DFT results

- ordered Hg$_{0.25}$Zn$_{0.75}$Se$_{0.125}$S$_{0.125}$Te$_{0.75}$ (Cm, #8): HSE06 hybrid DFT theoretical band gap 1.02 eV
- GdTe2 (P4/nmm), (100) surface, 8.8 Å film: DFT (PBEsol) largest spin moment on one atom 6.953 μB
- yuanjiangite (AuSn), Fe substituting for Au ($\mathrm{Fe_{Au}}$), 1 in every 16 substituted: HSE06 hybrid DFT density of states within about 0.4 eV of the Fermi level 0.282 states/eV per atom, spin polarisation near the Fermi level -4.21 %, net spin moment of the cell 2.962 μB, largest spin moment on one atom 3.119 μB
- MgZn6Se5Te2 (R3m), neutral Zn vacancy (site 2 of 6), 42-atom cell: DFT (PBEsol) theoretical gap between filled and empty levels 0.000 eV
- Ta$_2$NbV$_2$N$_5$ (P3m1, #156), neutral N vacancy defect ($\mathrm{Va_{N}}$) (site 4 of 5), 40-atom simulation cell: r2SCAN meta-GGA (remark: doubtful) density of states within about 0.4 eV of the Fermi level 0.201 states/eV per atom, spin polarisation near the Fermi level 29.07 %, net spin moment of the cell 0.988 μB, largest spin moment on one atom 0.675 μB
- Mg$_3$In (P6$_3$/mmc, #194), Sn substituting for In ($\mathrm{Sn_{In}}$), 1 in every 12 substituted: r2SCAN meta-GGA density of states within about 0.4 eV of the Fermi level 0.408 states/eV per atom
- ZrSnS3Se (Pmn21), sheet, 3 layers: rMS-RPBEl (remark: doubtful) ionization energy 6.23 eV
- MgFe$_2$P$_2$O$_8$ (P1, #1): PBEsol+DMFT largest lasting moment of a d shell in the paramagnet 3.870 μB, largest instantaneous moment of a d shell 3.888 μB
- DyAgPb (P6$_3$mc, #186): DFT (PBEsol) (remark: doubtful) density of states within about 0.2 eV of the Fermi level 2.361 states/eV per atom
- BiRhF6 (R-3), Hf substituting for Bi, 1 in 4: DFT (PBEsol) theoretical widest gap near the Fermi level 0.738 eV, theoretical gap between filled and empty levels 0.000 eV
- Zr$_3$Ge$_2$ (P4/mbm, #127), Nb substituting for Zr ($\mathrm{Nb_{Zr}}$) (4-fold site), 1 in every 18 substituted: optB88-vdW (remark: doubtful: it includes the strain energy of another functional's geometry) substitution energy 0.52 eV
- ordered CuZn$_{0.5}$Cd$_{0.5}$GaS$_3$ (P1, #1): PET-OMat-S (machine-learned potential) volume 20.4 Å³/atom
- Zn$_2$GaNO$_2$ (100) (Cmc2$_1$, #36), 14.4 Å thick layer: vdW-DF3-opt1 (remark: doubtful: it includes the strain energy of another functional's geometry) surface energy 1.01 J/m2
- Sr8PtBi5 (I-4), neutral Pt-on-Bi antisite (site 1 of 2), 28-atom cell, from the pure elements: OFR2 (remark: doubtful: it includes the strain energy of another functional's geometry) formation energy 0.87 eV
- Mg3Ir2RhGa3 (P-62m): DFT-LDA theoretical band gap 0.00 eV
- Au$_3$Cu (Pm-3m, #221), Cr substituting for Au ($\mathrm{Cr_{Au}}$), 4.17% Cr doping: HSE06 hybrid DFT density of states within about 0.4 eV of the Fermi level 0.235 states/eV per atom, spin polarisation near the Fermi level -3.52 %, net spin moment of the cell 4.217 μB, largest spin moment on one atom 4.043 μB